First-principles data

* BiHgBa2Sb in P2_1/m, #11: HSE06 formation enthalpy -0.90 eV per atom
* TaW2S2Se4 in P3m1: r2SCAN (remark: doubtful: it includes the strain energy of another functional's geometry) formation enthalpy -0.61 eV per atom
* AlGa2Pd2 in P-3m1, #164: PBEsol formation enthalpy -0.65 eV per atom
* VNO2F6 in Cmmm, #65: vdW-DF2 formation enthalpy -2.15 eV per atom
* Y3CdN in Pmmm, #47: PBEsol formation enthalpy -0.85 eV per atom
* Pt5TiP in P4/mmm, #123: PBEsol formation enthalpy -0.71 eV per atom
* chalcopyrite beryllium silicon nitride: PET-OMAD-S (machine-learned potential) formation enthalpy -1.37 eV per atom
* Ag5Y in P4/mmm: MACE-MPA-0 (machine-learned potential) formation enthalpy -0.11 eV per atom